DFT results

We ran DFT-PBEsol on Pd on Au's site at the 1/2⟨110⟩ 60° dislocation in Au [Fm-3m] (Burgers vector 1/2⟨110⟩, line along ⟨110⟩, glide plane (111), one defect per 8.7 Å of line) and found that its distance from Pd to its nearest atom (at the core) is 2.79 Å, its Löwdin charge of Pd (at the core) is -0.07 e, its distance of its best site from the core's centre is 5.5 Å and its excess Voronoi volume of its best site in the clean core is -0.7 %. We ran DFT-PBEsol on substitutional Pd on the Nb site at the 1/2⟨111⟩ screw dislocation in Nb [Im3̄m] (dislocation with b = 1/2⟨111⟩ lying along ⟨111⟩, defect–image distance 8.5 Å along the line) and found that its distance from Pd to its nearest atom (in the bulk) is 2.83 Å and its Löwdin charge of Pd (in the bulk) is 0.33 e.